PbO₂ (I4₁/amd), (100)-plane biaxial strain: +3%
functional: LAK
computed band gap: 0.00 eV
experiment: unstrained PbO2 (β, P42/mnm): optical gap 1.7 eV

CuMnGaS₃ (P1), moments alternating up-down-up-down
functional: hybrid DFT (HSE06)
computed band gap: 1.79 eV

zincblende Si₀.₅Sn₀.₅
functional: hybrid DFT (HSE06)
computed band gap: 1.16 eV

Mg₅Zr₄ (I4/mmm), +2% biaxial strain in (110), no Poisson relaxation
functional: DFT (r2SCAN)
mean distance to the nearest neighbour: 3.124 Å
shortest distance from Zr to its first shell of neighbours: 3.104 Å
longest distance from Zr to its first shell of neighbours: 3.375 Å